DFT results

| formula | symmetry | system | method | volume [Å³ per atom] |
|---|---|---|---|---|
| Ir3Co2 | I4/mmm | - | PET-OMat-S (machine-learned potential) | 13 |
| bcc Ar | Im-3m | under 2 GPa pressure | rVV10 | 28 |
| C2H9N4O4As | Cc | under 1.5 GPa pressure | r2SCAN+D3(BJ) | 8 |
| SnPb4Se5 | R-3m | +2.4% uniaxial strain along [1-100] | PET-MAD-S 1.6 (machine-learned potential) | 29 |
| Nb2AlN | P63/mmc | - | r2SCAN+rVV10 | 14 |
| BaHfSb2O8 | P-3m1 | - | GGA-PBEsol | 18 |
| CsAlTe2 | Ama2 | - | HSE | 48 |
| SrAu2Zn2 | P4/nmm | - | r²SCAN | 21 |
| HfMoVS6 | P312 | - | vdW-DF-C09 | 18 |
| Cu2AlGaSSe3 | P1 | - | GGA-PBEsol | 21 |
| C8H4Cr2Se8P2 | Cmce | - | r2SCAN+rVV10 | 23 |
| ZrAs2O6F2 | P-3m1 | -2.4% [0001] uniaxial strain | HSE06+D3 | 15 |